Relaxed structures from a DFT study of SiH3Cl adsorbed on Si-terminated tetragonal MoSi2(112) precovered with 4.0 PF3 per nm²

They can include metastable forms and reference structures, such as a clean host or a free molecule. Learned potentials proposed many of the starting structures, and made any amorphous part.

A slab (ClF15H3Mo24P5Si61), relaxed in rev-vdW-DF2 with the first 48 atoms held:
109
Lattice="12.8556 0 0 -3.222 9.6417 0 0 0 30" pbc="T T F"
Si 3.178 3.18 6
Si 9.606 3.18 6
Si -0.039 6.394 6
Si 6.389 6.394 6
Si 3.172 9.608 6
Si 9.6 9.608 6
Si 5.609 2.397 6.673
Si 12.036 2.397 6.673
Si 2.392 5.611 6.673
Si 8.82 5.611 6.673
Si -0.825 8.825 6.673
Si 5.603 8.825 6.673
Mo 1.581 1.583 7.321
Mo 8.009 1.583 7.321
Mo 4.793 4.797 7.321
Mo 11.22 4.797 7.321
Mo 1.576 8.011 7.321
Mo 8.004 8.011 7.321
Si 3.982 0.769 7.968
Si 10.41 0.769 7.968
Si 0.765 3.983 7.968
Si 7.193 3.983 7.968
Si 3.977 7.197 7.968
Si 10.404 7.197 7.968
Si 3.196 3.199 8.641
Si 9.624 3.199 8.641
Si -0.02 6.413 8.641
Si 6.407 6.413 8.641
Si 3.191 9.627 8.641
Si 9.619 9.627 8.641
Mo 5.597 2.385 9.289
Mo 12.024 2.385 9.289
Mo 2.38 5.599 9.289
Mo 8.808 5.599 9.289
Mo -0.836 8.813 9.289
Mo 5.591 8.813 9.289
Si 1.57 1.571 9.937
Si 7.997 1.571 9.937
Si 4.781 4.785 9.937
Si 11.209 4.785 9.937
Si 1.564 7.999 9.937
Si 7.992 7.999 9.937
Si 4 0.787 10.609
Si 10.428 0.787 10.609
Si 0.784 4.001 10.609
Si 7.212 4.001 10.609
Si 3.995 7.215 10.609
Si 10.423 7.215 10.609
Mo 9.627 3.154 11.259
Mo -0.019 6.368 11.257
Mo 3.194 9.584 11.26
Mo 12.81 0.008 11.358
Mo 3.165 3.224 11.362
Mo 6.377 6.438 11.362
Si 11.966 2.476 11.784
Si 2.32 5.693 11.786
Si 5.532 8.905 11.783
Si 5.634 2.343 11.931
Si 8.848 5.558 11.932
Si -0.798 8.768 11.943
Si 1.745 1.503 12.544
Si 4.958 4.72 12.545
Si 8.171 7.935 12.547
Si 8.005 1.554 12.756
Si 11.218 4.767 12.758
Si 1.564 7.979 12.765
Mo 4.064 0.744 13.122
Mo 7.278 3.96 13.123
Mo -2.369 7.172 13.126
Mo 10.43 0.807 13.319
Mo 0.79 4.021 13.32
Mo 3.997 7.239 13.322
Si 9.604 3.186 13.816
Si -0.043 6.395 13.822
Si 3.162 9.611 13.818
Si -0.205 1.832 13.95
Si 6.218 8.262 13.947
Si 3.01 5.052 13.952
Si 3.188 2.796 14.124
Si 6.401 6.009 14.132
Si 9.615 9.221 14.14
Si 5.996 2.223 14.556
Si 9.195 5.437 14.559
Si -0.43 8.642 14.589
P 10.116 0.929 15.653
P 0.533 4.115 15.662
P 3.711 7.361 15.662
F 8.722 1.358 16.265
F -0.861 4.482 16.308
F 2.295 7.676 16.294
F 11.005 1.898 16.542
F 1.405 5.11 16.537
F 4.519 8.417 16.53
F 0.83 2.836 16.562
F 4.067 6.113 16.579
F 7.102 9.285 16.562
H 2.682 0.925 17.284
F 4.421 3.075 17.428
Cl -2.928 8.981 17.523
P 5.346 1.775 17.55
P 8.856 4.827 17.743
F 7.7 5.93 17.669
F 6.689 2.515 17.984
F 10.081 5.801 18.043
H -0.172 8.335 18.216
Si -1.052 9.532 18.221
F 4.885 1.37 19.039
F 8.601 4.383 19.254
H 1.993 0.445 19.587

A slab (ClF15H3Mo24P5Si61), relaxed in rev-vdW-DF2 with the first 48 atoms held:
109
Lattice="12.8556 0 0 -3.222 9.6417 0 0 0 30" pbc="T T F"
Si 3.178 3.18 6
Si 9.606 3.18 6
Si -0.039 6.394 6
Si 6.389 6.394 6
Si 3.172 9.608 6
Si 9.6 9.608 6
Si 5.609 2.397 6.673
Si 12.036 2.397 6.673
Si 2.392 5.611 6.673
Si 8.82 5.611 6.673
Si -0.825 8.825 6.673
Si 5.603 8.825 6.673
Mo 1.581 1.583 7.321
Mo 8.009 1.583 7.321
Mo 4.793 4.797 7.321
Mo 11.22 4.797 7.321
Mo 1.576 8.011 7.321
Mo 8.004 8.011 7.321
Si 3.982 0.769 7.968
Si 10.41 0.769 7.968
Si 0.765 3.983 7.968
Si 7.193 3.983 7.968
Si 3.977 7.197 7.968
Si 10.404 7.197 7.968
Si 3.196 3.199 8.641
Si 9.624 3.199 8.641
Si -0.02 6.413 8.641
Si 6.407 6.413 8.641
Si 3.191 9.627 8.641
Si 9.619 9.627 8.641
Mo 5.597 2.385 9.289
Mo 12.024 2.385 9.289
Mo 2.38 5.599 9.289
Mo 8.808 5.599 9.289
Mo -0.836 8.813 9.289
Mo 5.591 8.813 9.289
Si 1.57 1.571 9.937
Si 7.997 1.571 9.937
Si 4.781 4.785 9.937
Si 11.209 4.785 9.937
Si 1.564 7.999 9.937
Si 7.992 7.999 9.937
Si 4 0.787 10.609
Si 10.428 0.787 10.609
Si 0.784 4.001 10.609
Si 7.212 4.001 10.609
Si 3.995 7.215 10.609
Si 10.423 7.215 10.609
Mo 3.182 3.191 11.27
Mo 9.634 3.159 11.319
Mo -0.017 6.402 11.288
Mo 3.19 9.602 11.299
Mo 9.585 9.618 11.308
Mo 6.384 6.422 11.353
Si 5.602 2.401 11.829
Si 8.825 5.589 11.843
Si -0.824 8.822 11.836
Si 5.529 8.863 11.796
Si 12.028 2.413 11.866
Si 2.399 5.601 11.939
Si 1.655 1.564 12.626
Si 8.136 7.968 12.591
Si 8.031 1.556 12.709
Si -1.586 4.785 12.659
Si 4.749 4.754 12.708
Si 1.597 7.986 12.66
Mo 0.814 4.018 13.124
Mo 4.013 0.787 13.156
Mo 7.235 3.977 13.163
Mo -2.396 7.202 13.163
Mo 3.992 7.233 13.304
Mo 10.493 0.854 13.361
Si 3.238 3.131 13.876
Si 9.565 3.168 13.875
Si -0.028 6.305 13.895
Si -3.146 9.483 13.895
Si 3.144 9.566 13.879
Si 6.369 6.103 13.996
Si 6.167 8.373 14.022
Si -0.184 2.174 14.313
Si 5.879 2.227 14.344
Si -0.457 8.613 14.338
Si 9.136 5.444 14.376
Si 2.424 5.338 14.586
P 10.297 0.912 15.71
P 3.825 7.101 15.719
F 8.881 1.082 16.392
F 4.798 8.206 16.431
F 11.015 2.022 16.613
F 2.566 7.593 16.57
F 7.582 9.324 16.587
P 5.448 2.005 16.709
H 1.893 3.22 16.714
P 8.885 4.976 16.666
F 4.411 5.954 16.668
P -1.135 8.544 16.681
H 0.182 4.984 16.856
F 1.512 0.281 17.163
F 4.115 1.308 17.165
F 8.142 3.691 17.189
F -2.265 7.601 17.244
F 5.277 3.375 17.448
F 10.203 4.862 17.504
F 8.124 6.065 17.501
Si 1.229 4.223 17.593
F 6.447 1.291 17.681
F -0.044 8.301 17.785
H 2.207 5.124 18.252
Cl 0.265 3.151 19.097

A slab (ClF15H3Mo24P5Si61), relaxed in rev-vdW-DF2 with the first 48 atoms held:
109
Lattice="12.8556 0 0 -3.222 9.6417 0 0 0 30" pbc="T T F"
Si 3.178 3.18 6
Si 9.606 3.18 6
Si -0.039 6.394 6
Si 6.389 6.394 6
Si 3.172 9.608 6
Si 9.6 9.608 6
Si 5.609 2.397 6.673
Si 12.036 2.397 6.673
Si 2.392 5.611 6.673
Si 8.82 5.611 6.673
Si -0.825 8.825 6.673
Si 5.603 8.825 6.673
Mo 1.581 1.583 7.321
Mo 8.009 1.583 7.321
Mo 4.793 4.797 7.321
Mo 11.22 4.797 7.321
Mo 1.576 8.011 7.321
Mo 8.004 8.011 7.321
Si 3.982 0.769 7.968
Si 10.41 0.769 7.968
Si 0.765 3.983 7.968
Si 7.193 3.983 7.968
Si 3.977 7.197 7.968
Si 10.404 7.197 7.968
Si 3.196 3.199 8.641
Si 9.624 3.199 8.641
Si -0.02 6.413 8.641
Si 6.407 6.413 8.641
Si 3.191 9.627 8.641
Si 9.619 9.627 8.641
Mo 5.597 2.385 9.289
Mo 12.024 2.385 9.289
Mo 2.38 5.599 9.289
Mo 8.808 5.599 9.289
Mo -0.836 8.813 9.289
Mo 5.591 8.813 9.289
Si 1.57 1.571 9.937
Si 7.997 1.571 9.937
Si 4.781 4.785 9.937
Si 11.209 4.785 9.937
Si 1.564 7.999 9.937
Si 7.992 7.999 9.937
Si 4 0.787 10.609
Si 10.428 0.787 10.609
Si 0.784 4.001 10.609
Si 7.212 4.001 10.609
Si 3.995 7.215 10.609
Si 10.423 7.215 10.609
Mo 3.18 3.189 11.265
Mo 9.633 3.16 11.318
Mo -0.016 6.402 11.287
Mo 6.386 6.42 11.349
Mo 3.191 9.603 11.302
Mo 9.585 9.621 11.313
Si 5.6 2.402 11.835
Si 8.824 5.59 11.837
Si -0.822 8.822 11.836
Si 5.53 8.857 11.799
Si 12.027 2.415 11.863
Si 2.399 5.6 11.932
Si 1.654 1.565 12.625
Si 8.131 7.97 12.596
Si 8.034 1.559 12.694
Si 4.746 4.749 12.714
Si -1.586 4.788 12.664
Si 1.596 7.981 12.667
Mo 0.81 4.016 13.125
Mo 4.016 0.791 13.162
Mo 7.236 3.976 13.168
Mo -2.398 7.203 13.157
Mo 3.998 7.229 13.297
Mo 10.489 0.856 13.366
Si 3.237 3.122 13.867
Si 9.569 3.174 13.871
Si -0.024 6.308 13.898
Si -3.148 9.479 13.905
Si 3.142 9.546 13.883
Si 6.376 6.11 13.983
Si 6.158 8.379 14.035
Si -0.2 2.176 14.308
Si -0.466 8.621 14.333
Si 5.911 2.198 14.359
Si 9.132 5.451 14.361
Si 2.452 5.318 14.564
P 10.256 0.929 15.711
P 3.832 7.011 15.722
F 8.828 1.092 16.374
F 4.802 8.128 16.438
F 10.957 2.05 16.613
F 4.473 5.86 16.636
F 2.59 7.478 16.609
F 7.533 9.351 16.604
P 5.476 1.838 16.675
H 1.681 3.24 16.709
P 9.006 5.151 16.679
P -1.167 8.685 16.706
H 0.205 5.188 16.878
F 4.887 0.46 17.147
F 2.011 0.53 17.214
F -2.583 8.219 17.222
F 4.399 2.812 17.273
F 8.523 3.845 17.398
F 10.378 5.362 17.407
F 8.131 6.209 17.437
Si 1.147 4.297 17.608
F 6.589 2.013 17.762
F -0.269 8.041 17.824
H 2.227 5.065 18.277
Cl 0.057 3.33 19.096

A slab (ClF15H3Mo24P5Si61), relaxed in rev-vdW-DF2 with the first 48 atoms held:
109
Lattice="12.8556 0 0 -3.222 9.6417 0 0 0 30" pbc="T T F"
Si 3.178 3.18 6
Si 9.606 3.18 6
Si -0.039 6.394 6
Si 6.389 6.394 6
Si 3.172 9.608 6
Si 9.6 9.608 6
Si 5.609 2.397 6.673
Si 12.036 2.397 6.673
Si 2.392 5.611 6.673
Si 8.82 5.611 6.673
Si -0.825 8.825 6.673
Si 5.603 8.825 6.673
Mo 1.581 1.583 7.321
Mo 8.009 1.583 7.321
Mo 4.793 4.797 7.321
Mo 11.22 4.797 7.321
Mo 1.576 8.011 7.321
Mo 8.004 8.011 7.321
Si 3.982 0.769 7.968
Si 10.41 0.769 7.968
Si 0.765 3.983 7.968
Si 7.193 3.983 7.968
Si 3.977 7.197 7.968
Si 10.404 7.197 7.968
Si 3.196 3.199 8.641
Si 9.624 3.199 8.641
Si -0.02 6.413 8.641
Si 6.407 6.413 8.641
Si 3.191 9.627 8.641
Si 9.619 9.627 8.641
Mo 5.597 2.385 9.289
Mo 12.024 2.385 9.289
Mo 2.38 5.599 9.289
Mo 8.808 5.599 9.289
Mo -0.836 8.813 9.289
Mo 5.591 8.813 9.289
Si 1.57 1.571 9.937
Si 7.997 1.571 9.937
Si 4.781 4.785 9.937
Si 11.209 4.785 9.937
Si 1.564 7.999 9.937
Si 7.992 7.999 9.937
Si 4 0.787 10.609
Si 10.428 0.787 10.609
Si 0.784 4.001 10.609
Si 7.212 4.001 10.609
Si 3.995 7.215 10.609
Si 10.423 7.215 10.609
Mo 3.181 3.19 11.272
Mo 9.635 3.16 11.322
Mo -0.017 6.4 11.29
Mo 6.388 6.419 11.345
Mo 3.19 9.605 11.296
Mo 9.584 9.619 11.313
Si 5.601 2.401 11.832
Si 8.823 5.591 11.844
Si -0.824 8.82 11.839
Si 5.532 8.855 11.799
Si 12.027 2.417 11.86
Si 2.402 5.603 11.931
Si 1.659 1.562 12.621
Si 8.125 7.969 12.6
Si 8.032 1.557 12.7
Si -1.586 4.784 12.658
Si 4.746 4.753 12.714
Si 1.601 7.984 12.658
Mo 0.815 4.019 13.131
Mo 4.015 0.786 13.158
Mo 7.231 3.977 13.163
Mo -2.398 7.203 13.168
Mo 4.002 7.238 13.274
Mo 10.491 0.852 13.366
Si 3.236 3.12 13.879
Si 9.559 3.164 13.881
Si -0.031 6.296 13.898
Si -3.149 9.477 13.902
Si 3.15 9.554 13.878
Si 6.373 6.117 13.982
Si 6.144 8.387 14.046
Si -0.184 2.167 14.292
Si 5.897 2.209 14.349
Si -0.44 8.598 14.336
Si 9.138 5.441 14.375
Si 2.472 5.335 14.552
P 10.317 0.9 15.715
P 3.773 7.024 15.702
F 8.914 1.097 16.418
F 4.764 8.158 16.399
F 2.527 7.584 16.543
F 11.072 1.993 16.614
F 7.586 9.301 16.588
P 5.433 1.918 16.698
P 8.767 4.961 16.653
F 4.386 5.918 16.691
P -1.116 8.388 16.688
H 0.081 5.438 16.796
F 4.171 1.069 17.096
F 7.905 3.728 17.119
F 1.411 0.057 17.204
F -2.184 7.343 17.202
F 5.1 3.245 17.458
F 8.058 6.091 17.48
Cl 1.566 3.07 17.568
F 10.024 4.715 17.565
F 6.468 1.287 17.691
F -0.051 8.199 17.836
Si 0.728 4.907 18.031
H 1.807 5.807 18.507
H -0.292 4.687 19.091

A slab (ClF15H3Mo24P5Si61), relaxed in rev-vdW-DF2 with the first 48 atoms held:
109
Lattice="12.8556 0 0 -3.222 9.6417 0 0 0 30" pbc="T T F"
Si 3.178 3.18 6
Si 9.606 3.18 6
Si -0.039 6.394 6
Si 6.389 6.394 6
Si 3.172 9.608 6
Si 9.6 9.608 6
Si 5.609 2.397 6.672
Si 12.036 2.397 6.672
Si 2.392 5.611 6.672
Si 8.82 5.611 6.672
Si -0.825 8.824 6.672
Si 5.603 8.824 6.672
Mo 1.581 1.583 7.32
Mo 8.009 1.583 7.32
Mo 4.793 4.797 7.32
Mo 11.22 4.797 7.32
Mo 1.576 8.01 7.32
Mo 8.004 8.01 7.32
Si 3.982 0.769 7.968
Si 10.41 0.769 7.968
Si 0.765 3.983 7.968
Si 7.193 3.983 7.968
Si 3.977 7.197 7.968
Si 10.404 7.197 7.968
Si 3.196 3.199 8.641
Si 9.624 3.199 8.641
Si -0.02 6.413 8.641
Si 6.407 6.413 8.641
Si 3.191 9.627 8.641
Si 9.619 9.627 8.641
Mo 5.597 2.385 9.289
Mo 12.024 2.385 9.289
Mo 2.38 5.599 9.289
Mo 8.808 5.599 9.289
Mo -0.836 8.813 9.289
Mo 5.591 8.813 9.289
Si 1.57 1.571 9.937
Si 7.997 1.571 9.937
Si 4.781 4.785 9.937
Si 11.209 4.785 9.937
Si 1.564 7.999 9.937
Si 7.992 7.999 9.937
Si 4 0.787 10.609
Si 10.428 0.787 10.609
Si 0.784 4.001 10.609
Si 7.212 4.001 10.609
Si 3.995 7.215 10.609
Si 10.423 7.215 10.609
Mo 3.161 3.192 11.307
Mo 9.621 3.183 11.295
Mo -0.011 6.372 11.312
Mo 6.394 6.405 11.272
Mo 3.192 9.612 11.267
Mo 9.6 9.634 11.342
Si 11.96 2.427 11.8
Si 8.812 5.618 11.825
Si -0.81 8.807 11.828
Si 5.618 2.385 11.87
Si 2.382 5.632 11.863
Si 5.606 8.823 11.927
Si 1.703 1.544 12.599
Si 4.868 4.774 12.633
Si 8.008 1.55 12.717
Si 11.245 4.776 12.699
Si 1.62 8.001 12.691
Si 7.959 7.972 12.713
Mo 4.019 7.231 13.126
Mo 4.039 0.776 13.162
Mo 7.228 4.011 13.168
Mo -2.4 7.202 13.162
Mo 10.438 0.807 13.277
Mo 0.841 4.07 13.37
Si 3.279 3.049 13.899
Si 9.591 3.13 13.88
Si -0.061 6.397 13.864
Si 6.45 6.354 13.879
Si 3.214 9.554 13.866
Si -0.28 1.961 14.046
Si 9.583 9.337 13.983
Si 3.018 5.381 14.303
Si 9.107 5.441 14.332
Si -0.55 8.677 14.344
Si 5.935 2.237 14.385
Si 5.612 8.59 14.545
P 10.223 0.542 15.714
P 0.61 4.147 15.713
F 11.25 1.633 16.419
F -0.814 4.343 16.391
F 9.012 1.081 16.604
F 1.082 2.91 16.604
F 1.343 5.242 16.624
P -0.109 8.441 16.648
F 7.618 9.018 16.627
P 8.793 5.349 16.707
F 1.439 8.457 16.909
F 4.602 3.958 17.203
F 7.373 5.648 17.292
P 5.119 2.468 17.448
F 2.709 0.078 17.466
F 9.188 4.073 17.518
F 9.628 6.43 17.469
F -0.541 7.328 17.671
F 6.592 2.822 17.939
F 4.473 2.278 18.897
H 11.872 2.484 19.069
Cl 9.56 9.373 19.318
H 1.425 2.217 19.424
Si 0.07 1.741 19.806
H -0.129 1.866 21.274

A slab (F15Mo24P5Si60), relaxed in rev-vdW-DF2 with the first 48 atoms held:
104
Lattice="12.8556 0 0 -3.222 9.6417 0 0 0 30" pbc="T T F"
Si 3.178 3.18 6
Si 9.606 3.18 6
Si -0.039 6.394 6
Si 6.389 6.394 6
Si 3.172 9.608 6
Si 9.6 9.608 6
Si 5.609 2.397 6.673
Si 12.036 2.397 6.673
Si 2.392 5.611 6.673
Si 8.82 5.611 6.673
Si -0.825 8.825 6.673
Si 5.603 8.825 6.673
Mo 1.581 1.583 7.321
Mo 8.009 1.583 7.321
Mo 4.793 4.797 7.321
Mo 11.22 4.797 7.321
Mo 1.576 8.011 7.321
Mo 8.004 8.011 7.321
Si 3.982 0.769 7.968
Si 10.41 0.769 7.968
Si 0.765 3.983 7.968
Si 7.193 3.983 7.968
Si 3.977 7.197 7.968
Si 10.404 7.197 7.968
Si 3.196 3.199 8.641
Si 9.624 3.199 8.641
Si -0.02 6.413 8.641
Si 6.407 6.413 8.641
Si 3.191 9.627 8.641
Si 9.619 9.627 8.641
Mo 5.597 2.385 9.289
Mo 12.024 2.385 9.289
Mo 2.38 5.599 9.289
Mo 8.808 5.599 9.289
Mo -0.836 8.813 9.289
Mo 5.591 8.813 9.289
Si 1.57 1.571 9.937
Si 7.997 1.571 9.937
Si 4.781 4.785 9.937
Si 11.209 4.785 9.937
Si 1.564 7.999 9.937
Si 7.992 7.999 9.937
Si 4 0.787 10.609
Si 10.428 0.787 10.609
Si 0.784 4.001 10.609
Si 7.212 4.001 10.609
Si 3.995 7.215 10.609
Si 10.423 7.215 10.609
Mo 3.18 3.19 11.271
Mo 9.634 3.158 11.318
Mo -0.015 6.399 11.292
Mo 6.387 6.418 11.342
Mo 3.188 9.606 11.299
Mo 9.583 9.62 11.312
Si 5.601 2.403 11.827
Si 8.829 5.59 11.832
Si -0.823 8.821 11.832
Si 5.529 8.854 11.798
Si 12.026 2.418 11.859
Si 2.399 5.603 11.927
Si 1.657 1.56 12.626
Si 8.121 7.969 12.6
Si 8.034 1.559 12.7
Si -1.592 4.785 12.68
Si 4.75 4.757 12.708
Si 1.6 7.981 12.673
Mo 0.813 4.016 13.14
Mo 4.016 0.788 13.163
Mo 7.24 3.984 13.163
Mo -2.4 7.202 13.162
Mo 4.001 7.234 13.279
Mo 10.486 0.851 13.368
Si 3.246 3.117 13.87
Si 9.572 3.175 13.876
Si -0.025 6.307 13.901
Si -3.153 9.473 13.902
Si 3.153 9.551 13.888
Si 6.375 6.122 13.982
Si 6.134 8.388 14.046
Si -0.2 2.162 14.292
Si 5.904 2.213 14.333
Si -0.463 8.614 14.321
Si 9.094 5.465 14.355
Si 2.474 5.326 14.545
P 10.281 0.883 15.716
P 3.788 6.945 15.718
F 8.867 1.072 16.407
F 4.784 8.069 16.421
F 11.033 1.966 16.628
P 9.314 5.04 16.642
F 2.563 7.464 16.605
F 7.541 9.278 16.585
P 5.499 2.135 16.698
F 4.448 5.811 16.651
P -0.956 8.768 16.744
F 1.583 0.519 17.016
F 10.814 5.097 17.103
F 4.019 2.196 17.222
F 8.844 3.759 17.422
F 6.086 3.356 17.483
F 6.051 0.955 17.568
F 8.706 6.139 17.587
F 0.322 8.936 17.646
F -1.83 7.883 17.719
